Simulation summary

compound & space group & system & method & remark & result \\
\hline
gas-phase oxygen transfer Rh(hfac)(CO) + N2O → RhO(hfac)(CO) + N2 & - & hfac: hexafluoroacetylacetonate & PBE0-D3(BJ)//ωB97X-D3(BJ) & the same calculation in ωB97M-V missed its lab check on transition metals' reaction enthalpies & enthalpy of reaction at 298 K -115.6 kJ/mol \\
gas-phase protolytic ligand exchange between RhCl(PF3)2 and (CH3)3CNH2 forming Rh((CH3)3CNH)(PF3)2 and HCl & - & - & ωB97X-D3(BJ) & - & length of the newly formed Rh–N bond in the first product 1.91 Å; Mayer bond order between the newly bonded Rh and N atoms in the first product 0.99; net atomic charge of Rh in the first product by Hirshfeld partitioning 0.11 e; H-Cl distance (new bond, second product) 1.28 Å; Mayer bond order between the newly bonded H and Cl atoms in the second product 0.99 \\
TaN & P-62m, #189 & vacancy-mediated zirconium diffusion, on the Ta sublattice, in a pair with one Ta vacancy & PBEsol on r2SCAN geometries & not checked against measurements; may not be converged with the cell's size & solute–vacancy binding energy (positive = attractive) -0.17 eV \\
amorphous SiO2 surface with 4.1 OH nm⁻² & - & etch step (*O)SiF3 + HF(g) → *OH + SiF4(g) (HF breaking the last Si-O back bond; once the site has reacted with 2 HF), starting geometry around one Si atom: Si-F bonds of 1.56, 1.57 and 1.57 Å, Si-O bond of 1.60 Å, in a cell of 1.45 nm² & ωB97M-V//r2SCAN+rVV10 with a CCSD(T) cluster correction & not checked against measurements; one patch of a glass that a learned potential made; one site of one small amorphous model; the surface is metastable, as it has a lower form & adsorption energy before reaction (negative if bound) -0.56 eV \\
Ga3-coordinated S that takes the place of an N dangling-bond atom near the interface of SiO2 deposited on polar-face GaN & - & depth 1.1 Å in the GaN, N-polar (000-1) face against SiO2, interface 2 & HSE06 & one site in one model; one charge is only metastable; the carrier is trapped on other atoms nearby; this method missed its lab check & (+2/+1) charge transition level above the VBM of GaN -0.37 eV \\
WN & Pm-3m, #221 & diffusion of interstitial rhodium & r2SCAN & not checked against measurements & activation energy for migration in three dimensions 4.92 eV; solution energy at the highest saddle point, relative to bulk Rh 7.30 eV \\
reaction Ru(CH2CHCH2)2(cod)* → Ru(CH2CHCH2)2* + cod* on Ru(0001) precovered with 7.5 CO per nm² & - & 1.59 nm² cell, cod: 1,5-cyclooctadiene & r2SCAN+rVV10//rev-vdW-DF2 & the same calculation in rev-vdW-DF2 missed its lab check on clean surfaces' barriers; only an estimate, as no saddle converged; the clean surface's value is doubtful & TS energy shift, covered minus clean surface, gas-referenced 0.69 eV \\
a regular Al atom (as a self-trapping site) near the interface of amorphous Al2O3 on amorphous InGaZn4O7 & - & 2.2 Å into the amorphous Al2O3 from interface 2, at a site bonded to 4 O & HSE06 & one site in one model; shallow levels aren't counted & q for E_VBM ≤ E_F ≤ E_CBM in a-InGaZn4O7 0.00 e \\
inward diffusion of N at the Si-terminated (10-11) facet of the hexagonal phase of MoSi2 & - & weakest-bound N_ads of 4 per cell (5.6 atoms nm⁻²), starting in the first 2.15 Å below the surface and ending 2.15–4.3 Å below it, both at minimum-energy sites, coadsorbates staying on the surface & r2SCAN+rVV10 + harmonic transition-state theory on rescaled rev-vdW-DF2 geometries and vibrations & not checked against measurements; the layer reconstructs the surface, and other reconstructions may be lower; metastable, as a structure with another adatom moved lies lower; a lower route may have been missed & log₁₀ rate constant (s⁻¹) at 200 °C -14.5; log₁₀ rate constant (s⁻¹) at 300 °C -9.7; log₁₀ rate constant (s⁻¹) at 400 °C -6.3 \\
fluorinated monoclinic HfO2(001), with 7.6 bridging F per nm² & - & C atom (bonded to 3 F and C; C-F 1.33 to 1.37 Å, C-C 1.52 Å) of intact adsorbed hexafluoroacetylacetone (enol), coverage 0.95 per nm² & r2SCAN ΔSCF on r2SCAN+rVV10 geometries & not checked against measurements; one of several forms of this termination; the surface is metastable, as it has a lower form; at best metastable, as a reacted form is lower & C 1s CLS (reference: C in gas-phase Hhfac, bonded to 3 F and C, heavy-neighbour distances 1.32, 1.34, 1.35, 1.54 Å) -1.12 eV; initial-state part of the C 1s shift (relative to C bonded to 3 F and C in gaseous Hhfac, 1.32, 1.34, 1.35 and 1.54 Å from its heavy neighbours) -0.06 eV; final-state (screening) part of the C 1s shift (relative to C bonded to 3 F and C in gaseous Hhfac, 1.32, 1.34, 1.35 and 1.54 Å from its heavy neighbours) -1.06 eV \\
α-Ga2O3 & R-3c & interstitial Au & HSE06 & a lower state may be missing; a charge may not be stable; the guest may have taken a host atom's site; this method missed its lab check on levels & E_ZPL (electron capture, initial charge +3) 2.34 eV; Franck–Condon relaxation energy on electron trapping by the +3 charge state 1.59 eV; ⟨ħω⟩ (e⁻ capture, initial q = +3) 73 meV; lower bound on the Huang–Rhys factor S for electron capture in charge state +3 21.9; classical barrier for nonradiative electron capture in the +3 charge state 0.09 eV \\
zinc-blende ZnSe & F-43m & Pt on Zn's site & DD-RSH-CAM & - & nearest-neighbor Pt-Se distance (charge state +1) 2.46 Å; off-center displacement of Pt (charge state +1) 0.05 Å; nearest-neighbor Pt-Se distance (charge state 0) 2.46 Å; off-center displacement of Pt (charge state 0) 0.31 Å; nearest-neighbor Pt-Se distance (charge state -1) 2.48 Å; off-center displacement of Pt (charge state -1) 0.17 Å \\
amorphous oxide of Ga and Zn in the atomic ratio 1:1 & - & O atom (bonded to 1 Ga and 2 Zn; 2.54 Å from the defect) at interstitial H (charge -1; as H on metal; nearest metals Zn at 1.7 Å, Zn at 1.8 Å, Zn at 2.3 Å, Zn at 2.4 Å and Zn at 2.7 Å) & HSE06 on r2SCAN geometries & such values missed their lab check; a learned potential made the glass; usually not the lowest form at this charge; includes a lasting rearrangement of the glass & ¹⁷O quadrupole coupling constant (C_Q) -4.72 MHz \\
the aqueous cleavage of the Si-N bond of Si(NH2)2(OH)-NHSiH3 (a cluster model of silicon nitride) by water & - & 1 further explicit water, in pure water, associative path & LC-ωPBE-D3(BJ)/SMD//B3LYP-D4 & this method missed its lab check & free energy of the product complex with respect to the isolated reactants at 25 °C -30.5 kJ/mol \\
AlH3(N(CH3)3) adsorbed on Al/Ir-terminated IrAl(110) precovered with 9.8 F per nm² & - & 1.02 nm² cell & r2SCAN+rVV10//rev-vdW-DF2 & the same calculation in rev-vdW-DF2 missed its lab check on clean surfaces; the surface itself rearranges; a bond is so stretched that an adsorbate may be little more than its pieces; the layer rearranges into a lower form than its reference; it may split as it lands; the layer has a lower arrangement that the search missed; the search may have missed a lower arrangement of the layer; may include a further rebuilding of the surface & energy of adsorption (negative = exothermic) -5.59 eV \\
individual W ad-atom on W(110) whose topmost layer has one in four atoms replaced by Au & - & - & transition-state theory on RPBE with r2SCAN+rVV10's prefactor & not checked against measurements; the added element's arrangement is assumed & hopping rate per path in the easiest direction at 25 °C 3.9e-15 s⁻¹; hopping rate per path in the easiest direction at 100 °C 9.6e-10 s⁻¹; hopping rate per path in the easiest direction at 250 °C 0.0013 s⁻¹; hopping rate per path in the easiest direction at 400 °C 3.4 s⁻¹ \\
Si0.5Ge0.5(100), with OH on each dimer's Si and H on its Ge, on alternate sides of the row & - & etch step (*Ge)(*GeH)(*Si)Si(OH) + HF(g) + HF(g) → (*Ge)(*GeH)(*Si)SiF + HF(g) + H2O(g) (HF replacing OH, with a second HF as the proton's relay), at a site where one Si atom starts bonded to O at 1.66, Si at 2.37, Ge at 2.39, Ge at 2.46 Å, 1.22 nm² cell & RPBE//r2SCAN+rVV10 & not checked against measurements; one random arrangement of the alloy & E_coads of both molecules before reaction (negative if bound) -0.49 eV; reaction energy at infinite separation of both reactants and products -0.45 eV; ΔE from separated reactants to adsorbed products, prior to desorption -0.65 eV; combined desorption energy of the two gas-phase products 0.20 eV \\
gas-phase dissociative electron attachment e⁻ + InPhCl2 → InCl2⁻ + Ph & - & - & CCSD(T)//ωB97X-D3(BJ) & not checked against measurements & thermochemical threshold at 0 K -0.17 eV \\
SiF2/HfSi(210) (Si termination, lattice parameters b < c < a) & - & - & detailed balance with unit sticking on optB88-vdW//rev-vdW-DF2 & the same calculation in rev-vdW-DF2 missed its lab check on binding energies & log10 of the thermal desorption rate constant k_des in s⁻¹ at 200 °C -2.1; log10 of the thermal desorption rate constant k_des in s⁻¹ at 300 °C 1.2; log10 of the thermal desorption rate constant k_des in s⁻¹ at 400 °C 3.4 \\
a-InGaZnO (In:Ga:Zn = 1:4:1) & - & Ga atom (bonded to 4 O; 3.46 Å from the defect) at interstitial H (charge +1; as a hydroxyl; nearest metals Ga at 2.5 Å, Ga at 2.5 Å, Ga at 2.8 Å, Ga at 2.8 Å and In at 3.0 Å) & HSE06 on r2SCAN geometries & such values missed their lab check; a learned potential made the glass; the sign means little, as η is near 1 & ⁷¹Ga quadrupolar coupling constant C_Q 14.8 MHz \\
H3O⁺-promoted acid hydrolysis of the Si-Cl bond of the halogen-etched Si model cluster Si(SiH3)3-Cl in water & - & +1 explicit H2O, [etchant] = 1 M, direct attack, no adduct formed & DLPNO-CCSD(T)/CBS//B3LYP-D4 plus ωB97M-V/SMD solvation & this method missed its lab check; rough, as its top isn't a saddle; with so few waters the barrier may be far off & ΔG‡(25 °C, largest rise from reactants or any earlier minimum) 123.1 kJ/mol; log10 of the reaction rate per bond in 1/s from the Eyring equation at 25 °C with 1 M etchant -8.8 \\
wurtzite GaN & P63mc, #186 & indium–vacancy complex (In_Ga–v_N), charge 0, spin 1/2, about Cs symmetry, nucleus: Ga with 3 N at 1.93 to 1.97 Å, 3.32 Å from the atom with the most spin, mean of 2 alike & DD-PBE0 on HSE06 geometries & the isotropic part lacks core polarization & Fermi contact term for ⁶⁹Ga 572 MHz; ⁶⁹Ga anisotropic hyperfine parameter b (A∥ = a + 2b) 25.9 MHz \\
amorphous In-Ga oxide (In:Ga = 1:2) & - & O atom (bonded to 1 In and 2 Ga; 3.15 Å from the defect) at interstitial H (charge -1; as a hydroxyl; nearest metals Ga at 2.4 Å, In at 2.7 Å, Ga at 2.8 Å, Ga at 3.1 Å and Ga at 3.2 Å) & LAK on r2SCAN geometries & such values missed their lab check; a learned potential made the glass; metals trap two of the electrons, and in HSE06 such forms are almost never as stable as charge +1; includes a lasting rearrangement of the glass & ¹⁷O quadrupole coupling constant (C_Q) 4.37 MHz \\
Cu & Fm-3m, #225 & freestanding (110) thin film (t = 1.14 nm), 9 atomic planes, ordered array of 5.5 H adatoms per nm² on the upper surface, at 300 K, current flow in the [1-10] direction & PBEsol on rescaled r2SCAN geometries & not checked against measurements & Sharvin conductance per unit width 10.9 G₀/nm; specific ballistic conductance G_b/A 0.747 ×10¹⁵ S/m²; ballistic G/A as a fraction of the bulk value 0.631; CRTA conductivity divided by the bulk value at identical τ 0.399; ballistic conductance normalized to the clean-film value in the same crystallographic direction 0.632 \\